Calculated properties

- cubic ordered Ta0.75Nb0.25C (space group No. 221): LDA (remark: doubtful) density of states N(E) averaged over approximately EF ± 0.4 eV 0.312 states/eV per atom